{"formula": "hexagonal AgPt", "sg": "P-6m2", "xc": "DFT-r2SCAN", "atomic volume [A^3/atom]": 16}
{"formula": "tetragonal CdHgSiTe4", "sg": "I-4", "xc": "r²SCAN+rVV10", "atomic volume [A^3/atom]": 32}
{"formula": "trigonal Br3Cd2GaTe2", "sg": "P3m1", "xc": "DFT-r2SCAN", "atomic volume [A^3/atom]": 32}
{"formula": "triclinic Hg2IInSe3", "sg": "P1", "xc": "r²SCAN+rVV10", "atomic volume [A^3/atom]": 31}
{"formula": "BaLa2ON2", "sg": "Cm", "xc": "DFT-r2SCAN", "atomic volume [A^3/atom]": 20}
{"formula": "tetragonal Mo4Tc4Zr", "sg": "I4/mmm", "xc": "DFT-r2SCAN", "atomic volume [A^3/atom]": 16}
{"formula": "CaHF", "sg": "P42/mmc", "xc": "r²SCAN+rVV10", "atomic volume [A^3/atom]": 13}
{"formula": "tetragonal BiKSr", "sg": "P4/nmm", "xc": "r²SCAN+rVV10", "atomic volume [A^3/atom]": 45}
{"formula": "rhombohedral Cl6Cu2Ir", "sg": "R-3", "xc": "optB86b-vdW", "atomic volume [A^3/atom]": 21}
{"formula": "trigonal Al2CuLiSi", "sg": "P3m1", "xc": "DFT-r2SCAN", "atomic volume [A^3/atom]": 16}
{"formula": "rhombohedral Br3GeTl", "sg": "R3c", "xc": "DFT-r2SCAN", "atomic volume [A^3/atom]": 36}
{"formula": "tetragonal N4Sr3W", "sg": "P-42_1c", "xc": "DFT-r2SCAN", "atomic volume [A^3/atom]": 17}
{"formula": "Pd10Pt12Cu5", "sg": "F-43m", "xc": "DFT-PBEsol", "atomic volume [A^3/atom]": 14}
{"formula": "Lu2YCu", "sg": "P4/mmm", "xc": "DFT-r2SCAN", "atomic volume [A^3/atom]": 25}
{"formula": "LiAgAu2", "sg": "P4/mmm", "xc": "DFT-r2SCAN", "atomic volume [A^3/atom]": 16}
{"formula": "Li12Cd3Al3Sn2", "sg": "R3m", "xc": "DFT-r2SCAN", "atomic volume [A^3/atom]": 17}
{"formula": "trigonal In4LiPd6Zn", "sg": "P-3m1", "xc": "DFT-r2SCAN", "atomic volume [A^3/atom]": 16}
{"formula": "orthorhombic Br2CsGaO", "sg": "Pnma", "xc": "DFT-r2SCAN", "atomic volume [A^3/atom]": 34}
{"formula": "tetragonal NaPdSe", "sg": "P4/nmm", "xc": "DFT-r2SCAN", "atomic volume [A^3/atom]": 20}
{"formula": "hexagonal AlNSc2", "sg": "P6_3/mmc", "xc": "DFT-r2SCAN", "atomic volume [A^3/atom]": 16}
{"formula": "tetragonal F8HgLi2Zr", "sg": "I-4", "xc": "DFT-r2SCAN", "atomic volume [A^3/atom]": 12}
{"formula": "trigonal AlBa2Li6", "sg": "P-3m1", "xc": "DFT-r2SCAN", "atomic volume [A^3/atom]": 31}
{"formula": "monoclinic BeC2Na2O6", "sg": "C2", "xc": "DFT-r2SCAN", "atomic volume [A^3/atom]": 12}
{"formula": "rhombohedral BeK4Sb2", "sg": "R-3m", "xc": "r²SCAN+rVV10", "atomic volume [A^3/atom]": 40}